[PBE] Nb3Mo4 in C2/m, no. 12, (110) facet, 9.2 Å thick: surface energy σ = 3.00 J/m2
[PET-OMat-S (machine-learned potential)] costibite CoSbS in Pmn21, (010) surface, 9.6 Å film: surface energy σ = 1.19 J/m2
[rev-vdW-DF2] ZnSiN2 in R-3m, no. 166, (11-20) facet, 8.5 Å thick (remark: doubtful: it includes the strain energy of another functional's geometry): surface energy σ = 1.88 J/m2
[vdW-DF-C09] Fe2O3 in R-3c, (10-11) surface, 5.8 Å film (remark: doubtful: it includes the strain energy of another functional's geometry): surface energy σ = 2.12 J/m2; vs experiment: Fe2O3 (haematite, R-3c): mean surface energy 1.357 J/m² (surface free energy in vacuo)